- MgO (Fm-3m), Ga on Mg's site next to interstitial H, charge -1, spin 1/2, about C3v symmetry, nucleus: Mg with 6 O at 1.94 to 2.13 Å, 4.21 Å from the atom with the most spin, mean of 3 alike: r2SCAN on HSE06 geometries (remark: this charge is never the stable one) e²qQ/h for ²⁵Mg -9.99 MHz, Voronoi atomic spin population ρ 0.003 electrons